BaGeAs2O8 in C2/m, (001)-plane biaxial strain: -2% by PET-MAD-S 1.6 (machine-learned potential) => average volume per atom 13.6 Å3/atom